Simulation summary

SrCu₄Al₄ in I4/m, #87; r²SCAN; interband ε2 (0.5 eV): 28; interband ε2 (0.75 eV): 26; interband ε2 (1 eV): 44; interband ε2 (1.25 eV): 45; interband ε2 (1.5 eV): 36; interband ε2 (2 eV): 29
Ru3Ir5 in Pmm2; r²SCAN; interband ε2 (0.5 eV): 162; interband ε2 (0.75 eV): 69; interband ε2 (1 eV): 46; interband ε2 (1.25 eV): 44; interband ε2 (1.5 eV): 39; interband ε2 (2 eV): 38
Chevrel-phase SmMo₆S₈; r²SCAN; interband ε2 (3 eV): 14; interband ε2 (5 eV): 12
NbV2Al2 in C2/m; r²SCAN; interband ε2 (3 eV): 19; interband ε2 (5 eV): 9.3
NiZn₂ in Cmcm, #63; r²SCAN; interband ε2 (3 eV): 14; interband ε2 (5 eV): 7.4
VNi₅Zn₄ in P4/mmm, #123; r²SCAN; interband ε2 (3 eV): 12; interband ε2 (5 eV): 7.4
Ca₃PdAl₃Si₂ in P6̄2m, #189; r²SCAN; interband ε2 (3 eV): 15; interband ε2 (5 eV): 7.1
ZrFeAl5 in P4/mmm; r²SCAN; interband ε2 (3 eV): 14; interband ε2 (5 eV): 14
IrIn in C2/m; r²SCAN; interband ε2 (3 eV): 10; interband ε2 (5 eV): 8.4
Ba3Rh2Bi4 in C2/m; r2SCAN+rVV10; interband ε2 (3 eV): 10; interband ε2 (5 eV): 7.0
Y₂PdGa₂ in C2/m, #12; r²SCAN; interband ε2 (3 eV): 8.2; interband ε2 (5 eV): 8.6
PdAg₄Sn in C2/m, #12; r²SCAN; interband ε2 (3 eV): 8.2; interband ε2 (5 eV): 4.8
Y4CAsSe2 in P2/m; r²SCAN; interband ε2 (3 eV): 5.0; interband ε2 (5 eV): 8.3
Tl₃RhO₃ in P2₁/m, #11; r2SCAN+rVV10; interband ε2 (3 eV): 7.6; interband ε2 (5 eV): 8.8
Au₆Zn₅Sn in P2/m, #10; r²SCAN; interband ε2 (3 eV): 8.3; interband ε2 (5 eV): 3.7
V₆C₂N in P3̄1m, #162; r²SCAN; interband ε2 (0.5 eV): 51; interband ε2 (0.75 eV): 44; interband ε2 (1 eV): 38; interband ε2 (1.25 eV): 34; interband ε2 (1.5 eV): 31; interband ε2 (2 eV): 30